Simulation summary

1. orthorhombic Hf1 O5 W1 (Pmma, no. 51), at p = 10 GPa: DFT-PBEsol longest center-to-vertex distance in the Hf coordination polyhedron 2.408 Å, relative volume change -4.284 %
2. monoclinic Ge1 N4 Sn1 Zn2 (Pc, no. 7), uniaxial ε_[001] = +1.5%, ε⊥ = 0: DFT (LDA) (remark: doubtful: the differences between the cells may be largely numerical noise or rounding) electron effective mass 0.10 m_e
3. B6P (R-3m), +0.5% uniaxial strain along [0001]: DFT-HSE06 calculated lowest direct bandgap 3.497 eV
4. MnFe2Co2Ni7 (Amm2), -3.6% biaxial strain in the (001) plane: SevenNet-0 (machine-learned potential) ΔE vs. the undeformed cell 26.22 meV/atom, average in-plane normal stress (+ tensile, − compressive) -11.32 GPa
5. L10 TiGa (P4/mmm, no. 123), at p = 3 GPa: DFT-PBE density of states N(E) averaged over approximately EF ± 0.2 eV 0.706 states/eV per atom, mean Fermi velocity ⟨vF⟩ 4.217 10⁵ m/s
6. Mo1 O2, two-dimensional crystal: HSE06@PBE calculated lowest direct bandgap 2.464 eV
7. Pt3Cu4Al5 (Cmm2): DFT (LDA) density of states N(E) averaged over approximately EF ± 0.4 eV 0.330 states/eV per atom
8. orthorhombic N3 Nb1 Ti1 Zr1 (Imm2, no. 44): DFT-PBE cell parameter a 3.121 Å, lattice parameter b 4.433 Å, lattice parameter c 9.434 Å, volumetric mass density 6.972 g/cc, mean distance to the closest neighbouring atom 2.179 Å, shortest N–neighbor distance in the first coordination shell 2.130 Å